Relaxed structures from a DFT study of one impact of a neutral 15 eV He atom on bare W(100); incident along the normal, on a line that passes 1.18 Å from W at the top and 1.37 Å from W 1.5 Å below the top

They can include metastable forms, forms that only their symmetry keeps from distorting, and reference structures, such as a clean host or a free molecule. Many lattices were held, and may come from another functional. Learned potentials proposed many of the starting structures, and made any amorphous part.

A slab after an impact (1 He and 64 W atoms), relaxed in r2SCAN with the first 8 atoms held:
65
Lattice="0 8.9415 0 -8.9415 -4.4708 0 0 0 25.1" pbc="T T F"
W -4.471 -2.235 2
W -6.706 0 2
W -2.235 0 2
W -4.471 2.235 2
W 0 2.235 2
W -6.706 4.471 2
W -2.235 4.471 2
W 0 6.706 2
W -6.71 -2.238 3.385
W -4.475 -0.001 3.39
W -6.71 2.233 3.385
W -2.237 2.235 3.386
W -4.477 4.468 3.387
W -0.001 4.472 3.389
W -2.239 6.706 3.385
W -0.002 8.936 3.386
W -4.47 -2.235 5.037
W -6.708 0.002 5.038
W -2.238 -0.001 5.03
W -4.468 2.232 5.032
W -0.004 2.236 5.035
W -6.709 4.467 5.038
W -2.238 4.471 5.029
W -0.007 6.706 5.041
W -6.71 -2.235 6.572
W -4.472 -0.004 6.594
W -6.709 2.229 6.574
W -2.238 2.232 6.579
W -4.476 4.468 6.584
W -0.001 4.47 6.585
W -2.239 6.705 6.572
W -0.001 8.94 6.581
W -4.482 -2.24 8.188
W -6.707 0 8.186
W -2.233 -0.003 8.18
W -4.472 2.236 8.178
W 0 2.238 8.191
W -6.704 4.467 8.188
W -2.245 4.473 8.168
W -0.001 6.701 8.197
W -6.701 -2.239 9.714
W -6.706 2.23 9.73
W -2.244 2.238 9.737
W -2.247 6.697 9.732
W -4.488 -0.006 9.775
W -8.919 4.476 9.752
W -4.5 4.461 9.761
W -0.009 4.47 9.756
W -2.225 0.007 11.305
W -2.303 4.461 11.317
W -8.902 -2.223 11.389
W -4.49 -2.232 11.375
W -6.718 -0.016 11.389
W -8.914 2.224 11.37
W -4.495 2.233 11.36
W -6.693 4.462 11.405
W -6.692 -2.201 12.738
W -0.103 -0.012 12.829
W -6.68 2.163 12.77
W -2.142 2.163 12.839
W -0.354 4.538 12.822
W -4.313 0.021 12.869
W -2.132 6.792 12.855
W -2.186 0.011 14.282
He -8.047 2.074 17.431
